Simulation summary

orthorhombic lanthanum orthotantalate by r2SCAN meta-GGA -> negative of the energy of reaction with solid silicon 0.78 eV per Si atom, first-step mass gain due to Si uptake 9.8 %
BT4 [Pmmn, orthorhombic] by r2SCAN meta-GGA (remark: the crystal is unstable) -> negative of the energy of reaction with solid silicon 1.14 eV per Si atom